{"compound": "RuOsSi4", "space_group": "Cmce, #64", "system": "gap: HSE06, wavelength: 589, thickness: 500", "method": "r²SCAN with independent particles and HSE06's gap", "spread of the onset of absorption between polarisations [eV]": 0.08, "absorption coefficient at 589 nm [per μm]": 6.21, "limiting solar efficiency of a film 500 nm thick [%]": 14.4, "electronic permittivity by independent particles": 15.64}